BiPd2Te3 (space group P21), (100) surface by r2SCAN => specific surface energy 0.41 J/m^2
Li2SrP2 (space group I4/mmm, tetragonal) by r2SCAN, from the elastic constants => vL (polycrystal) 6.18 km/s, S-wave velocity VS of the polycrystalline aggregate 3.96 km/s, θD from the elastic constants Cij 488 K
NaAsO2NH (space group R-3, rhombohedral) by HSE06 => calculated band-gap energy 5.47 eV
Sc8N5 (space group R-3m, rhombohedral), (0001) facet by r2SCAN (remark: on (0001), next to Sc) => dissociative chemisorption energy of H2 with fragments on neighbouring sites at the r²SCAN level -2.39 eV
PbHg15Cd16O32 (space group C2/m, monoclinic) by r2SCANh => volume per atom 15.2 Å³/atom
calcite-type aluminum orthoborate (space group R-3c, rhombohedral), (10-14) facet by r2SCAN+rVV10 => electron affinity χ from a semilocal functional 1.53 eV, IE (semilocal DFT) 8.35 eV
Sr20Au7InO32 (space group I-42m, tetragonal) by r2SCANh => calculated band-gap energy 2.83 eV
Au2TiAl (space group Fm-3m, cubic), (110) facet by BEEF-vdW, on RPBE's structures => E_ads(H) from BEEF-vdW -0.22 eV, ΔE_CO* (BEEF-vdW) -1.46 eV, hydrogen adsorption energy minus CO adsorption energy calculated with the BEEF-vdW functional 1.24 eV
Sr3Ga2N4 (space group Pnna, orthorhombic) by HSE06 => calculated band-gap energy 2.81 eV
ZnBe2Se3 (space group Cc, monoclinic) by r2SCAN => E_f -0.90 eV/atom
Sc2Zr2N3 (space group C2/m, monoclinic), (001) facet by r2SCAN => WF 3.50 eV
Sc3OsC4 (space group Immm, orthorhombic) by r2SCAN => theoretical density 6.72 g/cm3, signed distance to the hull of all other phases (positive above) 1 meV per atom, cohesive energy Ec 6.87 eV/atom, D(EF) 0.28 per eV per atom
alpha-CoV2O6 (space group C2/m) by HSE06 => calculated smallest direct band-gap energy Eg,dir 3.03 eV
triclinic CaSi2O5, fluorine at an interstitial site (F_i) by the study of a defect (r2SCAN, against HSE06's band edges, with one trapped carrier's self-interaction removed) => ΔEf of the defect at midgap under optimal growth conditions for its formation 1.73 eV, mid-gap formation enthalpy ΔHf of the F interstitial (Δμ_F = 0 relative to the element) -1.53 eV
ordered HgTe0.5S0.5 (space group P3m1, trigonal), (11-20) facet by r2SCAN+rVV10 => specific surface energy 0.16 J/m^2
Ag6HgSiSe6 (space group Pmn21, orthorhombic) by r2SCAN+rVV10 => compression modulus 45 GPa